DFT results

According to SevenNet-0 (machine-learned potential), beta-nickel monoaluminide (remark: without LO-TO splitting) has a highest-frequency Γ mode without LO–TO splitting of 219 cm⁻¹.

According to PET-OMAD-S (machine-learned potential), SnSi7 (P-43m) (-1% biaxial strain in the (001) plane) (remark: without LO-TO splitting) has a highest-frequency Γ mode without LO–TO splitting of 484 cm⁻¹.